First-principles data

CdHg4Te5 (I-4); DFT (LDA); VRH shear modulus G: 16.41 GPa; isotropic Young's modulus in the Voigt–Reuss–Hill (VRH) scheme: 44.87 GPa; elastic constant C11: 73.83 GPa; elastic constant C12: 44.80 GPa; elastic constant C13: 49.95 GPa; elastic constant C33: 68.28 GPa [measured: Hg0.8Cd0.2Te (alloy, F-43m): Young's modulus = 48.1 GPa (single crystal, (111) face, Bridgman-grown)]
V₂ScB₆ (No. 194); PET-OMat-S (machine-learned potential); VRH shear modulus G: 226.0 GPa; isotropic Young's modulus in the Voigt–Reuss–Hill (VRH) scheme: 517.1 GPa; highest phonon frequency at q = 0 for the cell used in the calculation: 936.7 cm^-1; relative energy vs. the P6/mmm ordering with 50% heteroatomic pairs: -3.536 meV per atom; ν_VRH: 0.144; vL (polycrystal): 10.86 km/s
WLuBa₂O₆ (No. 123); MACE-MPA-0 (machine-learned potential); VRH shear modulus G: 70.92 GPa; isotropic Young's modulus in the Voigt–Reuss–Hill (VRH) scheme: 179.7 GPa; elastic constant C11: 234.3 GPa; elastic constant C12: 70.53 GPa; elastic constant C13: 75.84 GPa; elastic constant C33: 243.4 GPa
TaLu₂YO₇ (No. 63); MACE-MPA-0 (machine-learned potential); VRH shear modulus G: 96.44 GPa; isotropic Young's modulus in the Voigt–Reuss–Hill (VRH) scheme: 243.8 GPa; ν_VRH: 0.264; vL (polycrystal): 5.939 km/s; isotropic aggregate VS: 3.363 km/s; Debye temperature (elastic): 474.1 K
Ru₂Pt₂GeSi₃ (No. 6); MACE-MPA-0 (machine-learned potential); VRH shear modulus G: 67.32 GPa; isotropic Young's modulus in the Voigt–Reuss–Hill (VRH) scheme: 179.2 GPa; ν_VRH: 0.331; vL (polycrystal): 5.052 km/s; isotropic aggregate VS: 2.541 km/s; Debye temperature (elastic): 344.7 K
HgCd₄Te₂Se₃ (No. 8); DFT-PBEsol (remark: doubtful: it relaxed to a cell whose proportions differ from the given one's by over 8%); VRH shear modulus G: 14.15 GPa; isotropic Young's modulus in the Voigt–Reuss–Hill (VRH) scheme: 38.56 GPa; elastic constant C11: 70.12 GPa; elastic constant C12: 37.47 GPa; elastic constant C13: 32.95 GPa; elastic constant C33: 75.09 GPa
AlIn₂As₃ (No. 164); DFT-PBEsol; VRH shear modulus G: 27.44 GPa; isotropic Young's modulus in the Voigt–Reuss–Hill (VRH) scheme: 73.55 GPa; ν_VRH: 0.340; vL (polycrystal): 4.235 km/s; isotropic aggregate VS: 2.084 km/s; Debye temperature (elastic): 252.2 K
BaSnV2O8 (P-3m1), on the lattice of BaTiV2O8; DFT-r2SCAN; VRH shear modulus G: 30.03 GPa; isotropic Young's modulus in the Voigt–Reuss–Hill (VRH) scheme: 81.69 GPa; elastic constant C11: 156.9 GPa; elastic constant C12: 95.04 GPa; elastic constant C13: 61.68 GPa
Nb2NiSb (P21/m); PET-OMat-S (machine-learned potential); VRH shear modulus G: 45.94 GPa; isotropic Young's modulus in the Voigt–Reuss–Hill (VRH) scheme: 125.8 GPa; ν_VRH: 0.369; vL (polycrystal): 5.049 km/s; isotropic aggregate VS: 2.300 km/s; Debye temperature (elastic): 297.2 K
In₂NiLu₆ (No. 189); PET-OMat-S (machine-learned potential); VRH shear modulus G: 26.91 GPa; isotropic Young's modulus in the Voigt–Reuss–Hill (VRH) scheme: 69.43 GPa; elastic constant C11: 90.67 GPa; elastic constant C12: 41.93 GPa; elastic constant C13: 38.08 GPa; elastic constant C33: 79.61 GPa
GaRh₂V (No. 139); MACE-MPA-0 (machine-learned potential); VRH shear modulus G: 79.43 GPa; isotropic Young's modulus in the Voigt–Reuss–Hill (VRH) scheme: 210.2 GPa; elastic constant C11: 264.6 GPa; elastic constant C12: 153.3 GPa; elastic constant C13: 167.7 GPa; elastic constant C33: 279.4 GPa
VAg₃SSe₃ (No. 160); PET-OMat-S+D3(BJ) (machine-learned potential); VRH shear modulus G: 7.68 GPa; isotropic Young's modulus in the Voigt–Reuss–Hill (VRH) scheme: 20.81 GPa; elastic constant C11: 31.08 GPa; elastic constant C12: 15.43 GPa; elastic constant C13: 22.46 GPa; elastic constant C33: 36.69 GPa
Cd₂PCl (No. 160); DFT-PBEsol; VRH shear modulus G: 9.21 GPa; isotropic Young's modulus in the Voigt–Reuss–Hill (VRH) scheme: 25.27 GPa; elastic constant C11: 70.23 GPa; elastic constant C12: 48.27 GPa; elastic constant C13: 15.19 GPa; elastic constant C33: 35.23 GPa
HgPd₇ (No. 225); DFT-PBEsol; VRH shear modulus G: 53.50 GPa; isotropic Young's modulus in the Voigt–Reuss–Hill (VRH) scheme: 146.6 GPa; elastic constant C11: 231.2 GPa; elastic constant C12: 167.4 GPa; elastic constant C44: 75.63 GPa; ν_VRH: 0.370
Pd5Al (Cmmm); EAM (force field); VRH shear modulus G: 43.82 GPa; isotropic Young's modulus in the Voigt–Reuss–Hill (VRH) scheme: 120.6 GPa; ν_VRH: 0.376; vL (polycrystal): 4.627 km/s; isotropic aggregate VS: 2.062 km/s; Debye temperature (elastic): 280.8 K
GeBi₂Se₂Te₂ (No. 166); PET-OMAD-S (machine-learned potential) (remark: doubtful: it relaxed to a cell whose proportions differ from the given one's by over 8%); VRH shear modulus G: 10.29 GPa; isotropic Young's modulus in the Voigt–Reuss–Hill (VRH) scheme: 28.66 GPa; elastic constant C11: 52.88 GPa; elastic constant C12: 36.17 GPa; elastic constant C13: 41.28 GPa; elastic constant C33: 63.87 GPa
Al₂Ir₂FeMnTa₂ (No. 115); DFT-PBEsol; VRH shear modulus G: 109.4 GPa; isotropic Young's modulus in the Voigt–Reuss–Hill (VRH) scheme: 286.0 GPa; elastic constant C11: 403.2 GPa; elastic constant C12: 150.5 GPa; elastic constant C13: 188.9 GPa; elastic constant C33: 364.9 GPa
Ga₇Y₃ (No. 65); PET-MAD-S 1.6 (machine-learned potential); VRH shear modulus G: 42.64 GPa; isotropic Young's modulus in the Voigt–Reuss–Hill (VRH) scheme: 102.9 GPa; ν_VRH: 0.207; vL (polycrystal): 4.335 km/s; isotropic aggregate VS: 2.635 km/s; Debye temperature (elastic): 317.2 K
VWHf2C4 (R-3m); MACE-MPA-0 (machine-learned potential); VRH shear modulus G: 183.6 GPa; isotropic Young's modulus in the Voigt–Reuss–Hill (VRH) scheme: 461.4 GPa; elastic constant C11: 549.8 GPa; elastic constant C12: 184.2 GPa; elastic constant C13: 214.6 GPa; elastic constant C33: 518.6 GPa
TiMoNiAl5 (P2); PET-OMat-S (machine-learned potential); VRH shear modulus G: 76.03 GPa; isotropic Young's modulus in the Voigt–Reuss–Hill (VRH) scheme: 190.7 GPa; ν_VRH: 0.254; vL (polycrystal): 6.971 km/s; isotropic aggregate VS: 4.004 km/s; Debye temperature (elastic): 539.6 K
In₂La₂ZnMg (No. 71); PET-MAD-S 1.6 (machine-learned potential); VRH shear modulus G: 17.46 GPa; isotropic Young's modulus in the Voigt–Reuss–Hill (VRH) scheme: 47.25 GPa; ν_VRH: 0.353; vL (polycrystal): 3.539 km/s; isotropic aggregate VS: 1.688 km/s; Debye temperature (elastic): 188.5 K
Al₂TiTa₂W₃ (No. 6); PET-OMat-S (machine-learned potential); VRH shear modulus G: 87.36 GPa; isotropic Young's modulus in the Voigt–Reuss–Hill (VRH) scheme: 227.5 GPa; ν_VRH: 0.302; vL (polycrystal): 4.891 km/s; isotropic aggregate VS: 2.604 km/s; Debye temperature (elastic): 341.2 K
InFe₂Si (No. 123); MACE-MPA-0 (machine-learned potential); VRH shear modulus G: 50.68 GPa; isotropic Young's modulus in the Voigt–Reuss–Hill (VRH) scheme: 129.7 GPa; elastic constant C11: 156.0 GPa; elastic constant C12: 59.63 GPa; elastic constant C13: 78.80 GPa; elastic constant C33: 138.0 GPa
AuSr₂LiO₄ (No. 123); SevenNet-l3i5 (machine-learned potential); VRH shear modulus G: 43.55 GPa; isotropic Young's modulus in the Voigt–Reuss–Hill (VRH) scheme: 110.2 GPa; elastic constant C11: 206.9 GPa; elastic constant C12: 44.03 GPa; elastic constant C13: 18.76 GPa; elastic constant C33: 143.4 GPa
CoRb₃H₆ (No. 225); AM05; VRH shear modulus G: 15.68 GPa; isotropic Young's modulus in the Voigt–Reuss–Hill (VRH) scheme: 38.79 GPa; elastic constant C11: 47.97 GPa; elastic constant C12: 12.81 GPa; elastic constant C44: 14.53 GPa
FeCo2Rh (Pmm2); PET-OMat-S (machine-learned potential) (remark: not the ground state); VRH shear modulus G: 65.69 GPa; isotropic Young's modulus in the Voigt–Reuss–Hill (VRH) scheme: 172.4 GPa; energy per atom referenced to the I4̄m2 structure: 4.18 meV per atom; ν_VRH: 0.312; vL (polycrystal): 5.028 km/s; isotropic aggregate VS: 2.628 km/s
Al₄FeMn₃ (No. 123); PET-OMat-S (machine-learned potential) (remark: doubtful: it relaxed to a cell whose proportions differ from the given one's by over 8%); VRH shear modulus G: 75.71 GPa; isotropic Young's modulus in the Voigt–Reuss–Hill (VRH) scheme: 192.8 GPa; elastic constant C11: 275.4 GPa; elastic constant C12: 81.72 GPa; elastic constant C13: 116.0 GPa; elastic constant C33: 145.1 GPa
Mo2Ir3Au3 (Pmmn); MACE-MPA-0 (machine-learned potential); VRH shear modulus G: 79.44 GPa; isotropic Young's modulus in the Voigt–Reuss–Hill (VRH) scheme: 211.7 GPa; ν_VRH: 0.333; vL (polycrystal): 4.223 km/s; isotropic aggregate VS: 2.115 km/s; Debye temperature (elastic): 280.9 K
MgZn4S3Te2 (R3m); PET-OMat-S (machine-learned potential); VRH shear modulus G: 20.47 GPa; isotropic Young's modulus in the Voigt–Reuss–Hill (VRH) scheme: 54.10 GPa; elastic constant C11: 81.03 GPa; elastic constant C12: 34.96 GPa; elastic constant C13: 29.67 GPa; elastic constant C33: 106.2 GPa
CO₂ (No. 136); r²SCAN+D3(BJ); VRH shear modulus G: 4.68 GPa; isotropic Young's modulus in the Voigt–Reuss–Hill (VRH) scheme: 12.03 GPa; elastic constant C11: 10.72 GPa; elastic constant C12: 7.89 GPa; elastic constant C13: 8.26 GPa [measured: CO2 (solid, Pa-3): Young's modulus = 13.12 GPa (80 K)]
Sn₄AgAu₂ (No. 166); PET-MAD-S 1.6 (machine-learned potential); VRH shear modulus G: 15.76 GPa; isotropic Young's modulus in the Voigt–Reuss–Hill (VRH) scheme: 43.95 GPa; elastic constant C11: 90.65 GPa; elastic constant C12: 59.01 GPa; elastic constant C13: 56.16 GPa; elastic constant C33: 102.5 GPa
Rb₂O (No. 62); DFT-PBEsol; VRH shear modulus G: 9.41 GPa; isotropic Young's modulus in the Voigt–Reuss–Hill (VRH) scheme: 24.57 GPa; ν_VRH: 0.306; vL (polycrystal): 2.765 km/s; isotropic aggregate VS: 1.461 km/s